DFT results

Task: estimate the DFT-r2SCAN result for In2 Rh1 Sc3 (Cmmm, orthorhombic).
Answer: real relative permittivity (n² − k²) at 633 nm 2.1 and imaginary part of the dielectric function at 633 nm 16

Q: What does DFT-r2SCAN give for F1 Sr1 (Fddd, orthorhombic)?
A: The real relative permittivity (n² − k²) at 633 nm is -2.5 and the imaginary part of the dielectric function at 633 nm is 2.2.